Calculated properties

formula	space group	case	method	result
YAgSi (10-10)	No. 189	film thickness 6.0 Å	PBEsol	mean distance to the nearest neighbour 2.715 Å; distance between the film's outermost nuclei 4.873 Å; shortest distance between two atoms 2.641 Å
Zn2SeTe	P3m1	-	PET-MAD-S 1.6+D3(BJ) (machine-learned potential)	bulk modulus 56 GPa